According to r2SCAN+rVV10, ScAlSe3 (Pnma) (no spin) has a ρ of 4.25 g cm⁻³ and an E_coh of 4.66 eV/atom. According to r²SCAN, Pd2CoO2 (P-3m1, #164) has a ρ of 8.85 g cm⁻³, an E_coh of 4.42 eV/atom and a N(EF) of 0.366 per eV per atom. At the r2SCAN+U+rVV10 level, SnCoO4 (R-3m, #166) shows a ρ of 5.82 g cm⁻³ and an energy above the convex hull of competing phases of 329 meV atom⁻¹. According to r2SCAN+U, Mn2CuSrO5 (Pnma, #62) has a ρ of 5.45 g cm⁻³ and an energy above the convex hull of competing phases of 40 meV atom⁻¹. According to r²SCAN, CuTaSi (Pnma, #62) has a ρ of 10.96 g cm⁻³, an energy above the convex hull of competing phases of 15 meV atom⁻¹, an E_coh of 5.93 eV/atom and a N(EF) of 0.09 per eV per atom. According to r²SCAN, IrP2O5 (P-1, #2) has a ρ of 5.27 g cm⁻³, an energy above the convex hull of competing phases of 131 meV atom⁻¹ and an E_coh of 5.24 eV/atom. According to r²SCAN, Ba5Zr2P3 (P21/c) has a ρ of 3.90 g cm⁻³, an energy above the convex hull of competing phases of 58 meV atom⁻¹, an E_coh of 4.10 eV/atom and a N(EF) of 0.40 per eV per atom. At the r2SCAN+rVV10 level, Mg2SrO3 (Immm, #71) shows a ρ of 4.21 g cm⁻³, an energy above the convex hull of competing phases of 72 meV atom⁻¹ and an E_coh of 5.31 eV/atom. At the r2SCAN+rVV10 level, Ru3BiO9 (P3c1, #158) shows a ρ of 6.85 g cm⁻³, an energy above the convex hull of competing phases of 132 meV atom⁻¹ and an E_coh of 4.74 eV/atom. According to r2SCAN+U, NiCr2ZrO6 (P2/c) has a ρ of 5.80 g cm⁻³ and an energy above the convex hull of competing phases of 53 meV atom⁻¹. At the PBEsol level, Ti2Co3RhIn2 (Pn-3m) shows a ρ of 8.97 g cm⁻³, an energy above the convex hull of competing phases of 31 meV atom⁻¹ and a N(EF) of 0.41 per eV per atom. According to r²SCAN, Sr5V6O18 (Pc) has a ρ of 4.13 g cm⁻³, an energy above the convex hull of competing phases of 118 meV atom⁻¹ and an E_coh of 5.93 eV/atom. At the r2SCAN+rVV10 level, SnAl2ZnO6 (P-3m1, #164) shows a ρ of 5.01 g cm⁻³, an energy above the convex hull of competing phases of 273 meV atom⁻¹, an E_coh of 5.35 eV/atom and a N(EF) of 0.06 per eV per atom. At the r2SCAN+rVV10 level, MoRuIn2Se6 (P1, #1) shows a ρ of 6.13 g cm⁻³, an energy above the convex hull of competing phases of 60 meV atom⁻¹ and an E_coh of 4.01 eV/atom. According to r²SCAN, Cr2MnCoTe6 (P-31m, #162) has a ρ of 6.46 g cm⁻³, an energy above the convex hull of competing phases of 50 meV atom⁻¹, an E_coh of 3.21 eV/atom and a N(EF) of 0.26 per eV per atom. According to r2SCAN+rVV10, Sc2CuTe2F4 (C2/m, #12) has a ρ of 4.45 g cm⁻³, an energy above the convex hull of competing phases of 48 meV atom⁻¹ and a N(EF) of 0.19 per eV per atom.